First-principles data

According to DFT-PBE, ZrMoSi2 (Pmmm, No. 47) has a density of states within about 0.2 eV of the Fermi energy of 0.596 states/eV per atom and an average Fermi velocity of 4.966 10⁵ m/s. According to DFT-PBE, Na3SI (R3) (on the lattice of Ag3SI) has an electron band mass of 0.27 m_0. According to DFT-PBEsol, WMoO6 (Amm2, No. 38) has a calculated band-gap energy of 1.33 eV. According to MACE-MPA-0 (machine-learned potential), Pb3SeTe2 (P-3m1, No. 164) has an average volume per atom of 33.6 Å3/atom.